* LaMg3Ga2 in P6/mmm, (20-21) surface: DFT-r2SCAN electron work function 3.51 eV
* sodium cyanate in R3m, rhombohedral: HSE06+D3 optical permittivity ε_opt 2.13, lowest optical phonon frequency at Γ 127 cm⁻¹, wavenumber of the highest vibrational mode at the Brillouin zone center with TO–LO splitting 2399 cm⁻¹
* SrCuAs in P63/mmc: Boltzmann equation in r²SCAN wave-like tunneling fraction of the lattice thermal conductivity at room temperature from the Boltzmann transport equation with r2SCAN 1.79 %, κL anisotropy (max/min) at room temperature from the r²SCAN phonon BTE 1.44, 300 K lattice thermal conductivity (LTC) in the lowest-κ direction from r2SCAN Boltzmann transport calculations 4.20 W m-1 K-1, r2SCAN Boltzmann-equation mean phonon linewidth relative to frequency at room temperature 1.40 %, BTE-calculated mean phonon thermal conductivity κph at room temperature using the r²SCAN functional 5.44 W m-1 K-1
* ZnCuAgSiTe₄ in I4̄, tetragonal, (0 0 1) facet: DFT-r2SCAN (remark: may be polar) specific surface energy 0.82 J/m^2
* InPtSr in Pnma, orthorhombic, (1 0 1) facet: r²SCAN+rVV10 specific surface energy 0.86 J/m^2
* C49 HfSi2 in Cmcm: isotropic Eliashberg theory in r²SCAN isotropic Eliashberg Tc (r2SCAN) 0.0 K
* beta-Nb2N in P-31m, (10-11) surface: DFT-r2SCAN specific surface energy 2.82 J/m^2
* V₂LiO₅ in Pmn2₁, orthorhombic: derived from Berry phases for the Born charges (r²SCAN+U) largest principal Born effective charge of V 5.22 e
* In4Sb3As in P-43m: r²SCAN+rVV10 mean atomic volume 33.0 Å^3/atom
* Hf₃YN₄ in Cmmm, orthorhombic, (0 1 0) facet: DFT-r2SCAN specific surface energy 1.54 J/m^2
* In2Ge2O7 in Fd-3m: DFT-r2SCAN lattice thermal conductivity κa at room temperature from r2SCAN BTE calculations 2.66 W m-1 K-1, κ_lat,b (300 K, BTE, r2SCAN) 2.66 W m-1 K-1, κL,c(300 K) from DFT (r2SCAN) + phonon BTE 2.66 W m-1 K-1, r2SCAN BTE mean free path Λ50 at 50% thermal conductivity accumulation at room temperature 6.2 nm, lattice contribution to the thermal conductivity at room temperature (directional average, single isotope per element, r2SCAN + BTE) 2.67 W m-1 K-1, r2SCAN BTE 4ph share of heat-carrying phonon scattering at room temperature 16.1 %
* Ba3CrS5 in P63/mcm, anion: S: DFT-r2SCAN ΔE_hydrolysis (to H₂S) -0.16 eV per H₂O
* ordered Mg₀.₅Zn₀.₅O in P3m1, trigonal: ensemble Monte Carlo (on r²SCAN's valleys corrected by HSE06) peak drift velocity vp of electrons 2.67 10⁷ cm/s, field required for 90% of maximum electron velocity 340 kV/cm, Monte Carlo electron mobility along the field 370 cm2/V·s, average energy per electron in an electric field of 300 kV/cm 0.221 eV, average electron velocity over the first 50 nm at 300 kV/cm 2.04 10⁷ cm/s, drift velocity of electrons in an electric field of 300 kV/cm 2.20 10⁷ cm/s
* Cs2ZnI4 in Pnma: DFT-HSE06 computed Eg 4.34 eV
* La5SiTe4 in I4/m: DFT-r2SCAN net magnetization 0.00 μB/atom
* OsPS in P21/c: DFT-r2SCAN volumetric mass density 9.23 g cm⁻³, ΔE vs. competing phases 75 meV/atom, cohesion energy 5.36 eV atom⁻¹ [measured: density = 9.24 g/cm³ (arsenopyrite type, 298 K, X-ray density)]
* LiBa2RuO6 in Fm-3m: DFT-r2SCAN TD-DFT optical penetration depth δp at λ = 30.4 nm 20.2 nm, TD-DFT optical penetration depth δp at λ = 58.4 nm 4.5 nm, 30.4 nm reflectivity calculated with time-dependent DFT 1.38 %, 58.4 nm reflectivity calculated with time-dependent DFT 17.8 %
* In₃Pd₂Dy₃ in P6̄2m, hexagonal: r²SCAN+rVV10, for the best-conducting or the mean polarisation (remark: above a zero of ε1 at 2.49 eV that is too damped to count) lowest plasmon energy (best-conducting or mean polarization) 12.77 eV
* VNbO₄ in C2/m, monoclinic: r²SCAN+U net magnetization 0.00 μB/atom
* CuPt-ordered Ga₀.₅Al₀.₅As in R3m, rhombohedral: DD-RSH-CAM with spin-orbit coupling computed Eg 1.81 eV
* 1T-zirconium(IV) selenide: HSE06, with r²SCAN's spin-orbit correction computed photodiode band gap 0.83 eV
* ZnPd₄ in R3̄m, rhombohedral: DFT-r2SCAN mean atomic volume 14.6 Å^3/atom
* Bi₅S₇ in C2/m, monoclinic: r²SCAN+rVV10 net magnetization 0.00 μB/atom
* In₂Y₂Se₅ in P3̄m1, trigonal: r²SCAN+rVV10 formation energy from the elements -1.38 eV atom⁻¹
* rubidium beryllium phosphate in Pna2₁, orthorhombic: DFT-r2SCAN volumetric mass density 3.39 g cm⁻³, ΔE vs. competing phases -89 meV/atom, cohesion energy 5.45 eV atom⁻¹
* Cu₈As in I4/mmm, tetragonal, (3 0 1) facet: DFT-r2SCAN electron work function 4.83 eV
* dicobalt diphosphate in P2₁/c, monoclinic: Boltzmann equation in r²SCAN+U off-diagonal share of the phonon thermal conductivity at room temperature in an r2SCAN+U BTE calculation 31.62 %, r2SCAN+U average phonon linewidth-to-frequency ratio at room temperature 6.2 %
* In₂IrRh in Fm3̄m, cubic, (1 1 0) facet: DFT-r2SCAN electron work function 4.76 eV
* Al₄Co₂Mn in I4/mmm, tetragonal: DFT-r2SCAN max. atomic moment 3.01 Bohr magnetons, net magnetization 0.17 T, unsigned degree of spin polarisation at EF 34 %, min(E_non-FM) − EFM 10 meV per magnetic atom
* Al₅Ni₂La in Immm, orthorhombic: r²SCAN with the coupling to phonons γ (r2SCAN, with SOC correction if any) 7.26 mJ/(mol K²)
* InGeTe₃ in P3̄1m, trigonal: HSE06+D3 net magnetization 0.00 μB/atom
* Al₃Ti₂Hf₃ in R3̄m, rhombohedral, (112̄0) facet: DFT-r2SCAN electron work function 4.34 eV